When CsLiThS3 in Cmcm is calculated with DFT-HSE06, the calculated direct band gap is 3.74 eV, the calculated SOC-corrected band gap is 3.70 eV and the calculated E_g^dir (with SOC) is 3.74 eV.

We ran DFT-HSE06 on Sr3LaAs3 in P2_13, #198 and found that its calculated direct band gap is 1.65 eV and its calculated SOC-corrected band gap is 1.57 eV.

We ran DFT-HSE06 on Ca2InRhO6 in P2_1/c, #14 and found that its calculated direct band gap is 1.41 eV.

When SeOF in P1 is calculated with DFT-HSE06, the calculated direct band gap is 3.79 eV and the calculated SOC-corrected band gap is 3.29 eV.

When Zr2ON2 in P1, #1 is calculated with DFT-HSE06, the calculated direct band gap is 2.96 eV and the calculated SOC-corrected band gap is 2.78 eV.

We ran DFT-HSE06 on CrRhCl6 in C2 and found that its calculated direct band gap is 3.36 eV.

We ran DFT-HSE06 on Cs2LiGdBr6 in Fm-3m and found that its calculated direct band gap is 5.08 eV.

We ran DFT-HSE06 on C4H12F3FeN2O4S in P-1, #2 and found that its calculated direct band gap is 3.99 eV.

We ran DFT-HSE06 on ScCl5 in P2/m, #10 and found that its calculated direct band gap is 3.82 eV and its calculated SOC-corrected band gap is 3.73 eV.

When Cs2RbPb2Cl7 in I4/mmm, #139 is calculated with r2SCAN+rVV10, the calculated direct band gap is 2.79 eV and the calculated SOC-corrected band gap is 1.77 eV.

When RbCeMgCl6 in P-31c, #163 is calculated with DFT-HSE06, the calculated direct band gap is 4.85 eV.

When Cs6HF5 in C2/m, #12 is calculated with r2SCAN+rVV10, the calculated direct band gap is 3.80 eV.

When LiAg2SbCl6 in R3, #146 is calculated with DFT-HSE06, the calculated direct band gap is 4.18 eV, the calculated SOC-corrected band gap is 3.79 eV and the calculated E_g^dir (with SOC) is 3.96 eV.

We ran DFT-HSE06 on CrO(SeO4) in P-1 and found that its calculated direct band gap is 1.07 eV.

When SrYAuSe3 in P2_1/m, #11 is calculated with DFT-HSE06, the calculated direct band gap is 0.93 eV, the calculated SOC-corrected band gap is 0.89 eV and the calculated E_g^dir (with SOC) is 0.89 eV.

When NaBiF6 in R-3 is calculated with DFT-HSE06, the calculated direct band gap is 5.39 eV, the calculated SOC-corrected band gap is 5.39 eV and the calculated E_g^dir (with SOC) is 5.41 eV.

When CsAgHfCl6 in P-31c, #163 is calculated with DFT-HSE06, the calculated direct band gap is 4.43 eV, the calculated SOC-corrected band gap is 4.37 eV and the calculated E_g^dir (with SOC) is 4.37 eV.

We ran DFT-HSE06 on SrCrAtO6 in P312 and found that its calculated direct band gap is 1.35 eV and its calculated SOC-corrected band gap is 1.30 eV.

When Sc3VO7 in C222_1, #20 is calculated with GW (G0W0 from r2SCAN), the calculated direct band gap is 3.21 eV, the quasiparticle residue at the top of the valence band is 0.73 and the QP weight at the CBM is 0.71.

When Ta6O13(TeO3)2 in P63/m is calculated with r2SCAN+rVV10, the calculated direct band gap is 3.53 eV and the calculated SOC-corrected band gap is 3.42 eV.

We ran DFT-r2SCAN on Cs2U3PuO12 in R-3m, #166 and found that its calculated direct band gap is 1.13 eV and its calculated SOC-corrected band gap is 0.81 eV.

We ran DFT-HSE06 on C3H8ON2 in P2_12_12, #18 and found that its calculated direct band gap is 6.22 eV and its calculated SOC-corrected band gap is 6.22 eV.

When Li2ZrS3 in C2/m, #12 is calculated with DFT-HSE06, the calculated direct band gap is 2.36 eV and the calculated SOC-corrected band gap is 2.29 eV.

When GaI in I4/mmm, #139 is calculated with DFT-HSE06, the calculated direct band gap is 2.05 eV, the calculated SOC-corrected band gap is 1.41 eV and the calculated E_g^dir (with SOC) is 2.01 eV.

When CuFeF6 in R-3, #148 is calculated with DFT-HSE06, the calculated direct band gap is 3.21 eV.

Experimentally, AgInS2 (chalcopyrite, I-42d) has a band gap of 1.9 eV (298 K, low-temperature form) and a band gap of 1.87 eV (300 K). We ran DFT-HSE06 on AgInS2 in R-3m, #166 and found that its calculated direct band gap is 0.91 eV and its calculated SOC-corrected band gap is 0.91 eV.

When C6H4F2O in P2_12_12_1, #19 is calculated with DFT-HSE06, the calculated direct band gap is 5.42 eV and the calculated SOC-corrected band gap is 5.34 eV.

We ran r2SCAN+rVV10 on Na4CaSi2Te6 in C2, #5 and found that its calculated direct band gap is 2.32 eV and its calculated SOC-corrected band gap is 2.11 eV.

When Mn3O2F4 in C2 is calculated with r2SCAN+U, the calculated direct band gap is 0.27 eV.

When CsBiVI6 in P312, #149 is calculated with DFT-HSE06, the calculated direct band gap is 3.07 eV and the calculated SOC-corrected band gap is 2.04 eV.

When C10H19NO in P21 is calculated with DFT-HSE06, the calculated direct band gap is 6.42 eV and the calculated SOC-corrected band gap is 6.42 eV.

We ran DFT-HSE06 on Cs2KPb2Cl7 in I4/mmm, #139 and found that its calculated direct band gap is 3.22 eV, its calculated SOC-corrected band gap is 2.18 eV and its calculated E_g^dir (with SOC) is 2.18 eV.